First-principles data

Calculations on MgCdSe2 (P3m1) (at 300 K) with r2SCAN+rVV10 yield an a-axis phonon thermal conductivity κ$_{ph}$ of 8.0 W/(m·K), a κ$_{ph}$ ∥ b of 8.0 W/(m·K) and a c-axis lattice thermal conductivity of 6.7 W/(m·K).

With r²SCAN, we obtain for tetragonal potassium azide a strongest infrared line wavenumber of 2109 cm⁻¹, an absolute infrared intensity of the most intense band of 1771 km/mol, a total intensity of the IR-active modes of 2010 km/mol and an ω$_{LO}$,max of 2168 cm⁻¹.